Simulation summary

According to r2SCAN, Ta5WN3 [Cm] (-3% biaxial strain in the (100) plane) has a density of states within about 0.2 eV of the Fermi level of 0.394 states/eV per atom, an energy relative to the unstrained cell of 44.94 meV/atom and a mean in-plane stress, positive in tension of -18.89 GPa. At the MS2 level, hexagonal TiNiGa [P6̄2m, no. 189] shows a density of states within about 0.2 eV of the Fermi level of 0.513 states/eV per atom. According to PBE+D3(BJ), tetragonal Pd₃Bi₂AlCl₂ [I4̄m2, no. 119] (at 1 GPa) has a density of states within about 0.2 eV of the Fermi level of 0.314 states/eV per atom. According to LDA (VWN), orthorhombic LaNiGa₂ [Cmmm, no. 65] has a density of states within about 0.2 eV of the Fermi level of 0.738 states/eV per atom. According to PBE, a sheet of Hf4SeS3Te4 has a density of states within about 0.2 eV of the Fermi level of 0.183 states/eV per atom. According to PBE, orthorhombic Ta₂W₂Mo [Fmm2, no. 42] (uniaxial strain ε = -0.8% along [001]) has a density of states within about 0.2 eV of the Fermi level of 0.549 states/eV per atom. According to LDA, tetragonal Pb₃Sn [P4̄m2, no. 115] has a density of states within about 0.2 eV of the Fermi level of 0.228 states/eV per atom. At the optB88-vdW level, bcc niobium shows a density of states within about 0.2 eV of the Fermi level of 1.576 states/eV per atom and a mean Fermi velocity of 5.407 10⁵ m/s. According to PBE, rhombohedral AgSbSe₂ (silver antimony selenide) [R3̄m, no. 166] (remark: doubtful) has a density of states within about 0.2 eV of the Fermi level of 0.121 states/eV per atom. According to LDA, trigonal NbMoSSe₃ [P3m1, no. 156] has a density of states within about 0.2 eV of the Fermi level of 0.468 states/eV per atom. According to PBE, HfReS2Se2 [P-6m2] has a density of states within about 0.2 eV of the Fermi level of 0.410 states/eV per atom. According to r2SCAN, trigonal Cr₂Si [P3̄m1, no. 164] (remark: doubtful) has a density of states within about 0.2 eV of the Fermi level of 0.514 states/eV per atom, a spin polarisation near the Fermi level of -99.73 % and a largest spin moment on one atom of 2.008 μB. At the AM05 level, ZrHfS4 [R-3m] (on the lattice of ZrTiS4) shows a density of states within about 0.2 eV of the Fermi level of 0.233 states/eV per atom. According to PBE, rhombohedral InAlAsSb [R3m, no. 160] (remark: doubtful) has a density of states within about 0.2 eV of the Fermi level of 0.045 states/eV per atom. At the PBE level, rhombohedral InP₃ (indium triphosphide) [R3̄m, no. 166] (remark: doubtful) shows a density of states within about 0.2 eV of the Fermi level of 0.137 states/eV per atom. At the r2SCAN level, orthorhombic MnFe₂Co₂ [Fmmm, no. 69] shows a density of states within about 0.2 eV of the Fermi level of 0.745 states/eV per atom, a spin polarisation near the Fermi level of -28.97 % and a largest spin moment on one atom of 2.795 μB. At the PBE level, cubic ordered Hf₀.₅Zr₀.₅Nb₂ [F4̄3m, no. 216] shows a density of states within about 0.2 eV of the Fermi level of 1.748 states/eV per atom. At the LDA (VWN) level, rhombohedral CrNi₃ [R3̄m, no. 166] shows a density of states within about 0.2 eV of the Fermi level of 1.692 states/eV per atom, a mean Fermi velocity of 2.179 10⁵ m/s and a largest spin moment on one atom of 0.000 μB. According to PBEsol, trigonal HfMoCN [P3m1, no. 156] (+1.5% (0001) biaxial strain) has a density of states within about 0.2 eV of the Fermi level of 0.414 states/eV per atom, a mean Fermi velocity of 3.886 10⁵ m/s, an energy relative to the unstrained cell of 9.296 meV/atom and a mean in-plane stress, positive in tension of 9.059 GPa. At the PBEsol level, PtPdGeSi [Pm] (-2% uniaxial strain along [100]) shows a density of states within about 0.2 eV of the Fermi level of 0.250 states/eV per atom, an energy relative to the unstrained cell of 3.241 meV/atom and a uniaxial stress, positive in tension of -3.334 GPa. According to LDA, orthorhombic PbCdSSe [Pmm2, no. 25] (remark: doubtful) has a density of states within about 0.2 eV of the Fermi level of 0.052 states/eV per atom. According to PBEsol, tetragonal DyNbS₄ [I4̄m2, no. 119] (at 3 GPa) (remark: doubtful) has a density of states within about 0.2 eV of the Fermi level of 1.139 states/eV per atom. At the PBEsol level, cubic RhCo [Pm3̄m, no. 221] shows a density of states within about 0.2 eV of the Fermi level of 1.512 states/eV per atom, a mean Fermi velocity of 2.911 10⁵ m/s, a spin polarisation near the Fermi level of -82.01 % and a largest spin moment on one atom of 2.176 μB. According to PBE, trigonal Cu₂CdSiO₄ [P3̄m1, no. 164] (remark: doubtful) has a density of states within about 0.2 eV of the Fermi level of 0.371 states/eV per atom.